Mg2BaAs2O8 (space group R-3, no. 148) by HSE06 -> calculated E_gap 5.77 eV
Al2AgNi6 (space group Fmmm, no. 69), in the unit cell of Pd6AgAl2 by HSE06 -> density of states within about 0.2 eV of the Fermi energy 0.492 states/eV per atom